First-principles data

Na2SrBe2F8 (R-3m), under +3.6% shear between [11-20] and [1-100] by GGA-PBEsol (remark: doubtful: the cell's symmetry or starting geometry may have kept it from a lower structure) → m_h* (harmonic average over directions) 4.241 m_e, strain energy per atom 0.636 meV atom⁻¹
MgNb5O12 (C2) by r²SCAN → mean distance between the Nb site and its first-shell neighbors 1.953 Å